Calculated properties

crystal, symmetry, system, functional, remark, result
InTaS2Se2, Pm, -, r²SCAN+D3(BJ), -, harmonic average of the effective mass of holes over crystal directions 0.413 m_e
ZnCl2, -, isolated sheet, PBEsol, -, harmonic average of the effective mass of holes over crystal directions 1.078 m_e
Sc2O2Se, I4/mmm, -, AM05, -, harmonic average of the effective mass of holes over crystal directions 0.473 m_e; arithmetic mean of the Voigt and Reuss shear moduli 33.40 GPa; E_VRH 90.22 GPa; C11 237.0 GPa; C12 59.10 GPa
HfSn3S2Se6, P3m1, +0.8% biaxial strain in the (0001) plane, PBE+D3(BJ), doubtful, harmonic average of the effective mass of holes over crystal directions 0.581 m_e
columbite-type SnO2, -, -, PBEsol, doubtful, harmonic average of the effective mass of holes over crystal directions 2.208 m_e
AgAlSSe, Cc, -, SCAN, -, harmonic average of the effective mass of holes over crystal directions 0.597 m_e
Bi2Sb2Se3Te3, R3m, -, PBE+D3(BJ), doubtful: the gap is so narrow that the bands may be inverted, harmonic average of the effective mass of holes over crystal directions 0.113 m_e
YInB2N4, P2/m, -, WC, doubtful, harmonic average of the effective mass of holes over crystal directions 0.690 m_e
Cd3In2SiO8, Cm, +1% biaxial strain in the (100) plane, PBE, doubtful: the gap is so narrow that the bands may be inverted, harmonic average of the effective mass of holes over crystal directions 4.366 m_e
GeSc3SbSe7, P3m1, -, rVV10, -, harmonic average of the effective mass of holes over crystal directions 1.284 m_e; arithmetic mean of the Voigt and Reuss shear moduli 20.35 GPa; E_VRH 51.93 GPa; C11 88.69 GPa; C12 27.46 GPa
CsBaI3, Pnma, "-2.25% uniaxial strain along [001], other dimensions held", r2SCAN, -, "harmonic average of the effective mass of holes over crystal directions 1.112 m_e; E(ε) − E(0) 1.184 meV/atom; σ (uniaxial, tension positive) -0.294 GPa"
GeSi3C3Sn, C2, -, SCAN, "doubtful: the k-points may have missed a band edge, or a crossing of bands", harmonic average of the effective mass of holes over crystal directions 0.565 m_e
SnSSe, -, isolated sheet, PBE, -, harmonic average of the effective mass of holes over crystal directions 0.472 m_e
2H-WTe2, P63/mmc, +1.5% biaxial strain in the (0001) plane, GLLB-SC, doubtful, harmonic average of the effective mass of holes over crystal directions 0.435 m_e
Sr2HfSnO6, C2/m, -, PBEsol, -, harmonic average of the effective mass of holes over crystal directions 1.986 m_e; arithmetic mean of the Voigt and Reuss shear moduli 81.19 GPa; E_VRH 209.0 GPa; ν (Hill average) 0.287; longitudinal sound velocity vl (polycrystalline) 6.199 km/s
GaB3N2P2, P3m1, -, PBE, -, harmonic average of the effective mass of holes over crystal directions 0.397 m_e